compound  system  theory  remark  result
bare α-Al2O3(1-102)  surface Al atom (bonded to 5 O, and to O of the adsorbate; 0.2 Å below the adsorbate-free surface's top heavy atom) beside intact adsorbed EtOH, coverage 0.82 per nm²  PBEsol ΔSCF on r2SCAN+rVV10 geometries  -  Al 2p3/2 core-level shift with respect to the substrate line 0.13 eV
bare TiN(100)  Al atom (bonded to H and 2 C, and to N of the surface) of intact adsorbed AlHMe2, coverage 0.86 per nm²  RPBE ΔSCF on r2SCAN+rVV10 geometries  not checked against measurements  core-level Al 2p3/2 binding-energy shift (relative to Al bonded to H and 2 C in gaseous AlHMe2, after adding the adsorbate-free surface's work function) -3.57 eV
AlN(0001), with three F for every four top Al atoms  surface Al atom (bonded to 3 N, and to N of the adsorbate; 1.7 Å below the adsorbate-free surface's top heavy atom) beside intact adsorbed pyridine, coverage 1.00 per nm²  PBEsol ΔSCF on r2SCAN+rVV10 geometries  its lab check passed, but had no case like this; the slab has an unscreened polarization field; the slab's own field lowers the top's lines by roughly 0.55 eV against the substrate's; a bond of the surface opens  Al 2p3/2 core-level shift with respect to the substrate line 0.01 eV
clean Cu(111)  Al atom (bonded to 4 Cl) of intact adsorbed Al2Cl6, surface coverage 1.14 nm⁻²  RPBE ΔSCF on r2SCAN+rVV10 geometries  not checked against measurements; partly dissociated, with a bond stretched by over 18%; at best metastable, as a reacted form is lower  Al 2p3/2 BE shift from Al with 4 bonded Cl neighbors in Al2Cl6 vapor (WF of the adsorbate-free surface added) -2.53 eV